Density: calculated and measured

### MnBe12 (I4/mmm)
| source | value | notes |
|---|---|---|
| r2SCAN+rVV10 | 2.54 g/cm³ | calculated |
| r²SCAN | 2.53 g/cm³ | calculated |
| GGA-PBEsol | 2.568 g/cm³ | calculated |
| GGA-PBE | 2.538 g/cm³ | calculated |
| experiment | 2.4 g/cm³ | 298 K |
| experiment | 2.403 g/cm³ | X-ray density |

### HoFeO3 (Pnma)
| source | value | notes |
|---|---|---|
| r²SCAN | 8.06 g/cm³ | calculated |
| HSE06 | 8.05 g/cm³ | calculated |
| r2SCAN+rVV10 | 8.12 g/cm³ | calculated |
| r2SCAN+U | 8.01 g/cm³ | calculated |
| experiment | 7.96 g/cm³ | orthorhombic perovskite |

### DyAgSe2 (P212121)
| source | value | notes |
|---|---|---|
| r²SCAN | 7.18 g/cm³ | calculated |
| r2SCANh | 7.18 g/cm³ | calculated |
| experiment | 7.12 g/cm³ | orthorhombic, AgErSe2 type, X-ray |

### LiYMo3O8 (P3m1)
| source | value | notes |
|---|---|---|
| r2SCAN+U | 5.31 g/cm³ | calculated |
| r2SCAN+rVV10 | 5.72 g/cm³ | calculated |
| LDA | 5.88 g/cm³ | calculated |
| experiment | 5.72 g/cm³ | powder |

### Lu2CdS4 (Fd-3m)
| source | value | notes |
|---|---|---|
| LDA | 6.117 g/cm³ | calculated |
| HSE06 | 5.74 g/cm³ | calculated |
| GGA-PBEsol | 5.967 g/cm³ | calculated |
| GGA-PBE | 5.7 g/cm³ | calculated |
| r2SCAN+rVV10 | 5.87 g/cm³ | calculated |
| r²SCAN | 5.8 g/cm³ | calculated |
| experiment | 5.91 g/cm³ | spinel, calculated from lattice parameters |
| experiment | 5.85 g/cm³ | spinel |

### CsDyCdTe3 (Cmcm)
| source | value | notes |
|---|---|---|
| HSEsol | 5.98 g/cm³ | calculated |
| r2SCAN+rVV10 | 5.95 g/cm³ | calculated |
| experiment | 5.956 g/cm³ | orthorhombic, calculated from X-ray cell |

### 1T-HfSe2
| source | value | notes |
|---|---|---|
| r2SCAN+D4 | 7.24 g/cm³ | calculated |
| r2SCAN+D3 | 7.38 g/cm³ | calculated |
| vdW-DF-cx | 7.64 g/cm³ | calculated |
| r²SCAN | 7.01 g/cm³ | calculated |
| rVV10 | 7.227 g/cm³ | calculated |
| HSE06+D3 | 7.3 g/cm³ | calculated |
| optB86b-vdW | 7.49 g/cm³ | calculated |
| PBE+D3(BJ) | 7.692 g/cm³ | calculated |
| experiment | 7.46 g/cm³ | - |

### Ca3V2Si3O12 (Ia-3d)
| source | value | notes |
|---|---|---|
| r2SCAN+U | 3.76 g/cm³ | calculated |
| experiment | 3.765 g/cm³ | goldmanite, X-ray density, synthetic end member |
| experiment | 3.74 g/cm³ | goldmanite (garnet) |
| experiment | 3.76 g/cm³ | garnet |

### MnZrF6 (R-3)
| source | value | notes |
|---|---|---|
| r²SCAN | 3.116 g/cm³ | calculated |
| r2SCAN+U | 3.28 g/cm³ | calculated |
| GGA-PBEsol | 3.127 g/cm³ | calculated |
| experiment | 3.18 g/cm³ | hexagonal, LiSbF6 type, X-ray density |

### Se (R-3)
| source | value | notes |
|---|---|---|
| r2SCAN+D3 | 4.79 g/cm³ | calculated |
| r2SCAN+D3(BJ) | 4.806 g/cm³ | calculated |
| GGA-PBE | 3.97 g/cm³ | calculated |
| r2SCAN+rVV10 | 4.82 g/cm³ | calculated |
| rev-vdW-DF2 | 4.897 g/cm³ | calculated |
| experiment | 4.71 g/cm³ | rhombohedral Se6 (cyclohexaselenium), 293 K, X-ray density, X-ray diffraction |

### orthorhombic Ag8SiS6
| source | value | notes |
|---|---|---|
| r²SCAN | 6.05 g/cm³ | calculated |
| experiment | 6.09 g/cm³ | orthorhombic |
| experiment | 6.21 g/cm³ | theoretical density from lattice parameters |
| experiment | 6.124 g/cm³ | orthorhombic, X-ray density |
| experiment | 5.99 g/cm³ | 298 K, directly measured, below X-ray density |

### K2S2 (P-62m)
| source | value | notes |
|---|---|---|
| GGA-PBEsol | 1.996 g/cm³ | calculated |
| HSEsol | 2 g/cm³ | calculated |
| GGA-PBE | 1.876 g/cm³ | calculated |
| r²SCAN | 1.936 g/cm³ | calculated |
| r2SCAN+rVV10 | 1.98 g/cm³ | calculated |
| experiment | 1.95 g/cm³ | - |